DFT results

- ordered Ba0.5Sr0.5AgIn (space group P-3m1, no. 164): r2SCAN meta-GGA bulk modulus 36 GPa
- Cs2La4Cu4S9 (space group C2/m, no. 12): HSE06 hybrid DFT calculated band gap 1.4 eV
- C10H9NO4 (space group P-1, no. 2): r²SCAN+rVV10 electron mass (at 9° from [11−1]) 7.1 m_e, electron mass (at 17° from [1−10]) 12 m_e, electron mass (at 13° from [111]) 17 m_e
- C9H10NO9Tb (space group P-1, no. 2): r²SCAN+rVV10 field gradient Vzz (N) -4.02 ×10²¹ V/m², field gradient's asymmetry (N) 0.54, quadrupole coupling size (N) 1.99 MHz, highest NQR line (N) 1.76 MHz
- Y2In3Ge3 (space group Pmmm, no. 47): r2SCAN meta-GGA plasma frequency 6.60 eV, rms Fermi velocity 9.08 ×10⁵ m/s, resistivity times mean free path 11.1 ×10⁻¹⁶ Ω m², lowest plasma frequency 6.24 eV, highest plasma frequency 6.88 eV, resistivity times mean free path along best axis 10.2 ×10⁻¹⁶ Ω m²
- YVPt6 (space group P4/mmm, no. 123): r2SCAN meta-GGA plasma frequency 3.37 eV, rms Fermi velocity 3.44 ×10⁵ m/s, resistivity times mean free path 16.6 ×10⁻¹⁶ Ω m², lowest plasma frequency 2.13 eV, highest plasma frequency 3.84 eV, resistivity times mean free path along best axis 13.1 ×10⁻¹⁶ Ω m²
- Ca2YRh4Sb3 (space group P-4m2, no. 115): r2SCAN meta-GGA mean interband ε2 from 800 to 2500 nm 28
- HfNbMo2 (space group P4/mmm, no. 123): r2SCAN meta-GGA wavelength (dip in reflectance) 480 nm, reflectance (dip in reflectance) 48 %
- Ru2Rh6Pt (space group C2/m): r2SCAN meta-GGA reflectance (450 nm) 78 %, reflectance (550 nm) 80 %, reflectance (633 nm) 81 %, reflectance (650 nm) 81 %
- La2Au5Si3 (space group Ibam, no. 72): r2SCAN meta-GGA nearest neighbours (Au–Si) 2.42 Å, nearest neighbours (La–Au) 3.32 Å
- Rb2Sc2NpSe6 (space group C2/m): r²SCAN+rVV10 distance to the next valence band of its spin 0.03 eV
- LaPdIn2 (space group Cmcm): r2SCAN meta-GGA interband ε2 (0.5 eV) 48, interband ε2 (0.75 eV) 41, interband ε2 (1 eV) 27, interband ε2 (1.25 eV) 26, interband ε2 (1.5 eV) 26, interband ε2 (2 eV) 24
- CePt4P2 (space group Pnma, no. 62): r2SCAN meta-GGA electrons per atom (filled shells, P 3p) 3.5, band centre from the Fermi level (filled shells, P 3p) -5.44 eV
- FrBePO4 (space group Pnma, no. 62): r2SCAN meta-GGA electrons per atom (filled shells, P 3p) 1.1, band centre from the valence band top (filled shells, P 3p) -5.43 eV, electrons per atom (filled shells, O 2p) 5.1, band centre from the valence band top (filled shells, O 2p) -2.88 eV
- TlGeClF2 (space group P2_1/m, no. 11): HSE06 hybrid DFT calculated least direct gap 4.46 eV, calculated band gap with spin-orbit coupling 4.16 eV, calculated least direct gap with spin-orbit coupling 4.30 eV
- AcGaSe3 (space group C2/m, no. 12): r²SCAN with spin–orbit coupling r2SCAN gap with the coupling 1.76 eV
- Ca5Sb4 (space group Cmce): r2SCAN meta-GGA r2SCAN gap without the coupling 0.07 eV
- CoSc2O4 (space group Fd-3m, no. 227): r²SCAN+U volume 12 Å³ per atom
- MoAs2 (space group C2/m): r2SCAN meta-GGA resistivity times mean free path along worst axis 46.9 ×10⁻¹⁶ Ω m²
- Co3Se4 (tricobalt tetraselenide) (space group C2/m, no. 12): r2SCAN meta-GGA reflectance (450 nm) 44 %, reflectance (550 nm) 48 %, reflectance (633 nm) 49 %, reflectance (650 nm) 49 %
- Y5Co2In4 (space group Pbam, no. 55): r2SCAN meta-GGA volume 24 Å³ per atom
- Y6GaSe4 (space group Cmcm, no. 63): r²SCAN+rVV10 states at the Fermi level per eV per atom of its element (Y 4d) 0.78, states at the Fermi level per eV per atom of its element (Ga 4s) 0.017, states at the Fermi level per eV per atom of its element (Ga 4p) 0.25, states at the Fermi level per eV per atom of its element (Se 4p) 0.065
- TiV2W2 (space group P2_1/m, no. 11): r2SCAN meta-GGA volume 15 Å³ per atom
- Ru2Pt (space group I4/mmm): r2SCAN meta-GGA interband ε2 (3 eV) 24, interband ε2 (5 eV) 6.2